Computed values

Crystal & Symmetry & System & Method & Remark & ΔEf [eV atom⁻¹] \\
\hline
SrAg2GeS4 & Pmn2_1, #31 & - & r2SCAN & - & -0.85 \\
Ca2CdPBi & Cmc2_1, #36 & - & MACE-MPA-0 (machine-learned potential) & - & -0.77 \\
Ta5Mn4Rh & P4/mmm, #123 & - & r2SCAN & - & -0.17 \\
ScPtPdCu & Pmmm, #47 & - & PBEsol & - & -0.81 \\
Mo4Au & Fmmm & - & r2SCAN & - & 0.13 \\
Hf2FeSi & Cmcm, #63 & - & HSE06 & doubtful: it relaxed to a cell whose proportions differ from the given one's by over 8% & -0.47 \\
TiMoCN & P4/mmm & - & LDA & - & -0.89 \\
TiW2 & Fd-3m, #227 & - & MACE-MPA-0 (machine-learned potential) & - & 0.07 \\
PdCuGa2 & P4/mmm, #123 & - & PBEsol & - & -0.33 \\
IrZn7 & Fm-3m, #225 & - & HSE06 & - & -0.13 \\
Au3In2 & R-3m, #166 & - & PBEsol & - & -0.07 \\
Ir3Rh2 & I4/mmm, #139 & - & PET-OMat-S (machine-learned potential) & - & -0.02 \\
ordered Cd0.25Hg0.75S0.5Te0.25Se0.25 & Imm2, #44 & Imm2 order with 50% unlike pairs & WC & doubtful: it includes the strain energy of another functional's geometry & -0.33 \\
UPd2Sn3 & P6/mmm, #191 & - & r2SCAN & not the ground state & -0.25 \\
Ca3YPt4 & I4/mmm, #139 & - & PET-OMAD-S (machine-learned potential) & - & -0.91 \\
Ti3Pb & I4/mmm, #139 & - & LAK & doubtful: it includes the strain energy of another functional's geometry & 0.03 \\